First-principles data

Calculations on CoSe (space group P63/mmc) with DFT-PBE yield a N(E) within ~0.2 eV of E_F of 0.968 states/eV per atom, a Fermi velocity averaged over the Fermi surface of 3.259 10⁵ m/s and an electron spin polarization in an energy window around E_F of 3.21 %.
With r2SCAN+rVV10, we obtain for Sn4SiGe3 (space group Pm) a N(E) within ~0.2 eV of E_F of 0.010 states/eV per atom.
Calculations on Li2AgHF2 (space group P-3m1) (biaxially strained by +3% in the (0001) plane, cell otherwise fixed) with WC (remark: doubtful) yield a N(E) within ~0.2 eV of E_F of 0.080 states/eV per atom.
With PBEsol+D3(BJ), we obtain for Ag2Ga2SSe3 (space group P3m1) a N(E) within ~0.2 eV of E_F of 0.401 states/eV per atom.